Simulation summary

At the HSE06 (relaxed in HSE06) level, one added water molecule (whole or as two hydroxyls) in amorphous In-Ga oxide (In:Ga = 3:1) (at a site beside a void where it rests at charge 0 as two hydroxyls, with O bonded to In at 2.08 Å, In at 2.18 Å, and O bonded to Ga at 2.02 Å, In at 2.11 Å) (remark: a learned potential made the glass; not checked against measurements, and a related check on crystals missed; one site in one model) shows an E$_{2OH}$ − E$_{molecule}$ of -0.41 eV.
At the HSE06 level, one added water molecule (whole or as two hydroxyls) in amorphous In-Ga-Zn oxide (In:Ga:Zn = 1:3:2) (at a site beside a void where it rests at charge 0 as two hydroxyls, with O bonded to Ga at 1.94 Å, In at 2.32 Å, and O bonded to Ga at 1.89 Å, In at 2.17 Å) (remark: a learned potential made the glass; not checked against measurements, and a related check on crystals missed; one site in one model) shows an E$_{2OH}$ − E$_{molecule}$ of -0.17 eV.
According to HISS, absorbed moisture (a single H2O, molecular or as two -OH groups) in amorphous indium-gallium-zinc oxide with a metal atom ratio of 2:3:1 (at a site beside a void where it rests at charge 0 as two hydroxyls, with O bonded to Ga at 2.03 Å, In at 2.29 Å, In at 2.57 Å, and O bonded to Zn at 2.08 Å, In at 2.16 Å, Ga at 2.28 Å) (remark: a learned potential made the glass; not checked against measurements, and a related check on crystals missed; one site in one model) has an E$_{2OH}$ − E$_{molecule}$ of -0.50 eV.
At the HSE06 level, a single H2O inserted as an intact molecule or an OH pair into a low-density (5.24 g/cm³) a-InGaZnO$_{4}$ model (at a site beside a void where it rests at charge 0 as two hydroxyls, with O bonded to Zn at 2.11 Å, In at 2.19 Å, Zn at 2.23 Å, and O bonded to Zn at 1.95 Å, Zn at 1.95 Å) (remark: a learned potential made the glass; not checked against measurements, and a related check on crystals missed; one site in one model) shows an E$_{2OH}$ − E$_{molecule}$ of -0.23 eV.
According to r2SCAN, one added water molecule (whole or as two hydroxyls) in amorphous Ga2O3 (at a site beside a void where it rests at charge 0 as two hydroxyls, with O bonded to Ga at 1.92 Å, Ga at 1.94 Å, and O bonded to Ga at 1.88 Å, Ga at 1.95 Å) (remark: a learned potential made the glass; not checked against measurements, and a related check on crystals missed; one site in one model) has an E$_{2OH}$ − E$_{molecule}$ of -0.59 eV.
At the DD-PBE0 level, one added water molecule (whole or as two hydroxyls) in amorphous Ga-Zn oxide (Ga:Zn = 1:5) (at a site beside a void where it rests at charge 0 as two hydroxyls, with O bonded to Zn at 2.01 Å, Zn at 2.05 Å, Zn at 2.09 Å, and O bonded to Ga at 1.94 Å, Zn at 2.07 Å, Zn at 2.12 Å) (remark: a learned potential made the glass; not checked against measurements, and a related check on crystals missed; one site in one model; includes a lasting rearrangement of the glass) shows an E$_{2OH}$ − E$_{molecule}$ of -0.38 eV.
At the HSE06 (relaxed in HSE06) level, one added water molecule (whole or as two hydroxyls) in amorphous In-Zn oxide (In:Zn = 1:5) (at a site beside a void where it rests at charge 0 as two hydroxyls, with O bonded to Zn at 2.05 Å, Zn at 2.06 Å, Zn at 2.21 Å, and O bonded to Zn at 1.95 Å, Zn at 2.01 Å, Zn at 2.05 Å) (remark: a learned potential made the glass; not checked against measurements, and a related check on crystals missed; one site in one model; includes a lasting rearrangement of the glass) shows an E$_{2OH}$ − E$_{molecule}$ of -0.75 eV.
At the HSE06 (relaxed in HSE06) level, one added water molecule (whole or as two hydroxyls) in amorphous In-Ga-Zn oxide (In:Ga:Zn = 5:1:3) (at a site beside a void where it rests at charge 0 as two hydroxyls, with O bonded to Zn at 1.93 Å, In at 2.14 Å, and O bonded to In at 2.18 Å, Zn at 2.22 Å, In at 2.25 Å) (remark: a learned potential made the glass; not checked against measurements, and a related check on crystals missed; one site in one model) shows an E$_{2OH}$ − E$_{molecule}$ of -0.37 eV.
At the HSE06 level, one added water molecule (whole or as two hydroxyls) in amorphous In-Zn oxide (In:Zn = 5:1) (at a site beside a void where it rests at charge 0 as two hydroxyls, with O bonded to Zn at 2.01 Å, Zn at 2.06 Å, In at 2.16 Å, and O bonded to In at 2.25 Å, In at 2.27 Å, In at 2.28 Å) (remark: a learned potential made the glass; not checked against measurements, and a related check on crystals missed; one site in one model; includes a lasting rearrangement of the glass) shows an E$_{2OH}$ − E$_{molecule}$ of -0.55 eV.
According to DD-PBE0, one added water molecule (whole or as two hydroxyls) in amorphous Ga-Zn oxide (Ga:Zn = 1:2) (at a site beside a void where it rests at charge 0 as two hydroxyls, with O bonded to Ga at 1.87 Å, Zn at 1.98 Å, and O bonded to Zn at 1.95 Å, Zn at 2.03 Å, Zn at 2.05 Å) (remark: a learned potential made the glass; not checked against measurements, and a related check on crystals missed; one site in one model; includes a lasting rearrangement of the glass) has an E$_{2OH}$ − E$_{molecule}$ of -0.78 eV.
According to r2SCAN, one added water molecule (whole or as two hydroxyls) in amorphous Ga-Zn oxide (Ga:Zn = 1:1) (at a site beside a void where it rests at charge 0 as two hydroxyls, with O bonded to Ga at 1.88 Å, Ga at 1.98 Å, and O bonded to Ga at 2.00 Å, Ga at 2.14 Å, Ga at 2.20 Å) (remark: a learned potential made the glass; not checked against measurements, and a related check on crystals missed; one site in one model) has an E$_{2OH}$ − E$_{molecule}$ of -0.17 eV.
According to DD-PBE0, one added water molecule (whole or as two hydroxyls) in amorphous In-Ga oxide (In:Ga = 1:1) (at a site beside a void where it rests at charge 0 as two hydroxyls, with O bonded to Ga at 1.87 Å, In at 2.08 Å, and O bonded to Ga at 2.03 Å, In at 2.17 Å) (remark: a learned potential made the glass; not checked against measurements, and a related check on crystals missed; one site in one model) has an E$_{2OH}$ − E$_{molecule}$ of -0.32 eV.
At the HISS level, absorbed moisture (a single H2O, molecular or as two -OH groups) in amorphous indium-gallium-zinc oxide with a metal atom ratio of 4:2:3 (at a site beside a void where it rests at charge 0 as two hydroxyls, with O bonded to Zn at 2.00 Å, In at 2.28 Å, In at 2.30 Å, and O bonded to Ga at 1.92 Å, In at 2.25 Å) (remark: a learned potential made the glass; not checked against measurements, and a related check on crystals missed; one site in one model) shows an E$_{2OH}$ − E$_{molecule}$ of -1.01 eV.
According to DD-PBE0, one added water molecule (whole or as two hydroxyls) in amorphous In-Ga-Zn oxide (In:Ga:Zn = 1:2:1) (mean over sites beside voids) (remark: a learned potential made the glass; not checked against measurements, and a related check on crystals missed) has an E$_{2OH}$ − E$_{molecule}$ of -0.53 eV.
At the DD-PBE0 level, one added water molecule (whole or as two hydroxyls) in amorphous In-Ga oxide (In:Ga = 1:5) (at a site beside a void where it rests at charge 0 as two hydroxyls, with O bonded to Ga at 1.96 Å, Ga at 2.25 Å, In at 2.31 Å, and O bonded to Ga at 1.91 Å, Ga at 1.96 Å) (remark: a learned potential made the glass; not checked against measurements, and a related check on crystals missed; one site in one model) shows an E$_{2OH}$ − E$_{molecule}$ of -0.34 eV.
According to HISS, absorbed moisture (a single H2O, molecular or as two -OH groups) in amorphous indium-gallium-zinc oxide with a metal atom ratio of 3:1:1 (at a site beside a void where it rests at charge 0 as two hydroxyls, with O bonded to In at 2.15 Å, In at 2.19 Å, In at 2.23 Å, and O bonded to Ga at 2.14 Å, In at 2.25 Å, In at 2.32 Å) (remark: a learned potential made the glass; not checked against measurements, and a related check on crystals missed; one site in one model) has an E$_{2OH}$ − E$_{molecule}$ of -0.85 eV.
According to HSE06 (relaxed in HSE06), absorbed moisture (a single H2O, molecular or as two -OH groups) in amorphous indium-gallium-zinc oxide with a metal atom ratio of 5:1:6 (at a site beside a void where it rests at charge 0 as two hydroxyls, with O bonded to Zn at 2.06 Å, In at 2.23 Å, In at 2.42 Å, and O bonded to Zn at 1.93 Å, Zn at 1.98 Å, Zn at 2.13 Å) (remark: a learned potential made the glass; not checked against measurements, and a related check on crystals missed; one site in one model) has an E$_{2OH}$ − E$_{molecule}$ of -1.10 eV.
According to HSE06, absorbed moisture (a single H2O, molecular or as two -OH groups) in amorphous indium-gallium-zinc oxide with a metal atom ratio of 3:2:1 (at a site beside a void where it rests at charge 0 as two hydroxyls, with O bonded to In at 2.19 Å, In at 2.27 Å, In at 2.38 Å, and O bonded to Ga at 1.96 Å, Ga at 2.02 Å) (remark: a learned potential made the glass; not checked against measurements, and a related check on crystals missed; one site in one model) has an E$_{2OH}$ − E$_{molecule}$ of -0.13 eV.
According to HISS, one added water molecule (whole or as two hydroxyls) in amorphous In-Ga oxide (In:Ga = 2:1) (at a site beside a void where it rests at charge 0 as a whole molecule, with O bonded to In at 2.39 Å) (remark: a learned potential made the glass; not checked against measurements, and a related check on crystals missed; one site in one model) has an E$_{2OH}$ − E$_{molecule}$ of 0.01 eV.
According to r2SCAN, absorbed moisture (a single H2O, molecular or as two -OH groups) in amorphous indium-gallium-zinc oxide with a metal atom ratio of 10:1:1 (at a site beside a void where it rests at charge 0 as two hydroxyls, with O bonded to In at 2.26 Å, In at 2.32 Å, In at 2.33 Å, and O bonded to In at 2.15 Å, In at 2.18 Å) (remark: a learned potential made the glass; not checked against measurements, and a related check on crystals missed; one site in one model) has an E$_{2OH}$ − E$_{molecule}$ of -0.98 eV.
At the HISS level, absorbed moisture (a single H2O, molecular or as two -OH groups) in amorphous indium-gallium-zinc oxide with a metal atom ratio of 1:1:4 (at a site beside a void where it rests at charge 0 as two hydroxyls, with O bonded to Zn at 2.06 Å, Zn at 2.14 Å, In at 2.20 Å, and O bonded to Zn at 2.06 Å, In at 2.20 Å) (remark: a learned potential made the glass; not checked against measurements, and a related check on crystals missed; one site in one model) shows an E$_{2OH}$ − E$_{molecule}$ of -2.10 eV.
At the HSE06 (relaxed in HSE06) level, an interstitial water molecule (undissociated or as an OH pair) in a-In$_{2}$O$_{3}$ (mean over sites beside voids) (remark: a learned potential made the glass; not checked against measurements, and a related check on crystals missed) shows an E$_{2OH}$ − E$_{molecule}$ of -0.58 eV.
At the HISS level, absorbed moisture (a single H2O, molecular or as two -OH groups) in amorphous indium-gallium-zinc oxide with a metal atom ratio of 1:1:2 (at a site beside a void where it rests at charge 0 as two hydroxyls, with O bonded to Ga at 1.86 Å, In at 2.21 Å, and O bonded to Zn at 1.96 Å, Zn at 2.11 Å, In at 2.22 Å) (remark: a learned potential made the glass; not checked against measurements, and a related check on crystals missed; one site in one model) shows an E$_{2OH}$ − E$_{molecule}$ of -1.07 eV.
According to r2SCAN, absorbed moisture (a single H2O, molecular or as two -OH groups) in amorphous indium-gallium-zinc oxide with a metal atom ratio of 2:1:2 (at a site beside a void where it rests at charge 0 as two hydroxyls, with O bonded to In at 2.11 Å, In at 2.22 Å, and O bonded to Ga at 1.85 Å, In at 2.16 Å) (remark: a learned potential made the glass; not checked against measurements, and a related check on crystals missed; one site in one model) has an E$_{2OH}$ − E$_{molecule}$ of -0.28 eV.
According to DD-PBE0, absorbed moisture (a single H2O, molecular or as two -OH groups) in amorphous indium-gallium-zinc oxide with a metal atom ratio of 1:4:1 (at a site beside a void where it rests at charge 0 as two hydroxyls, with O bonded to Ga at 1.84 Å, Zn at 2.09 Å, and O bonded to In at 2.21 Å, In at 2.26 Å, In at 2.44 Å) (remark: a learned potential made the glass; not checked against measurements, and a related check on crystals missed; one site in one model) has an E$_{2OH}$ − E$_{molecule}$ of -0.96 eV.
According to r2SCAN, absorbed moisture (a single H2O, molecular or as two -OH groups) in amorphous indium-gallium-zinc oxide with a metal atom ratio of 3:1:2 (at a site beside a void where it rests at charge 0 as two hydroxyls, with O bonded to Ga at 1.86 Å, Zn at 2.02 Å, and O bonded to In at 2.11 Å, In at 2.33 Å) (remark: a learned potential made the glass; not checked against measurements, and a related check on crystals missed; one site in one model) has an E$_{2OH}$ − E$_{molecule}$ of -0.61 eV.
At the HSE06 (relaxed in HSE06) level, one added water molecule (whole or as two hydroxyls) in amorphous Ga-Zn oxide (Ga:Zn = 5:1) (at a site beside a void where it rests at charge 0 as two hydroxyls, with O bonded to Ga at 1.91 Å, Zn at 2.08 Å, and O bonded to Ga at 1.95 Å, Zn at 2.08 Å, Ga at 2.09 Å) (remark: a learned potential made the glass; not checked against measurements, and a related check on crystals missed; one site in one model) shows an E$_{2OH}$ − E$_{molecule}$ of -0.39 eV.
According to HSE06 (relaxed in HSE06), absorbed moisture (a single H2O, molecular or as two -OH groups) in amorphous indium-gallium-zinc oxide with a metal atom ratio of 2:1:1 (at a site beside a void where it rests at charge 0 as two hydroxyls, with O bonded to Zn at 2.06 Å, In at 2.11 Å, and O bonded to Ga at 1.85 Å, Zn at 2.04 Å) (remark: a learned potential made the glass; not checked against measurements, and a related check on crystals missed; one site in one model) has an E$_{2OH}$ − E$_{molecule}$ of -0.41 eV.
According to HISS, one added water molecule (whole or as two hydroxyls) in amorphous In-Zn oxide (In:Zn = 2:1) (at a site beside a void where it rests at charge 0 as two hydroxyls, with O bonded to Zn at 2.05 Å, In at 2.16 Å, In at 2.22 Å, and O bonded to Zn at 1.93 Å, In at 2.12 Å) (remark: a learned potential made the glass; not checked against measurements, and a related check on crystals missed; one site in one model) has an E$_{2OH}$ − E$_{molecule}$ of -0.26 eV.
According to r2SCAN, absorbed moisture (a single H2O, molecular or as two -OH groups) in amorphous indium-gallium-zinc oxide with a metal atom ratio of 1:3:6 (at a site beside a void where it rests at charge 0 as two hydroxyls, with O bonded to Ga at 1.94 Å, Zn at 1.97 Å, Zn at 2.25 Å, and O bonded to Zn at 1.95 Å, Zn at 1.97 Å) (remark: a learned potential made the glass; not checked against measurements, and a related check on crystals missed; one site in one model) has an E$_{2OH}$ − E$_{molecule}$ of -0.02 eV.
According to HISS, one added water molecule (whole or as two hydroxyls) in amorphous In-Ga-Zn oxide (In:Ga:Zn = 4:1:1) (at a site beside a void where it rests at charge 0 as two hydroxyls, with O bonded to In at 2.17 Å, In at 2.22 Å, In at 2.26 Å, and O bonded to In at 2.24 Å, In at 2.24 Å) (remark: a learned potential made the glass; not checked against measurements, and a related check on crystals missed; one site in one model; includes a lasting rearrangement of the glass) has an E$_{2OH}$ − E$_{molecule}$ of -0.09 eV.
At the r2SCAN level, one added water molecule (whole or as two hydroxyls) in amorphous Ga-Zn oxide (Ga:Zn = 2:1) (at a site beside a void where it rests at charge 0 as two hydroxyls, with O bonded to Zn at 1.98 Å, Zn at 2.31 Å, and O bonded to Ga at 1.91 Å, Zn at 1.98 Å) (remark: a learned potential made the glass; not checked against measurements, and a related check on crystals missed; one site in one model; includes a lasting rearrangement of the glass) shows an E$_{2OH}$ − E$_{molecule}$ of 0.00 eV.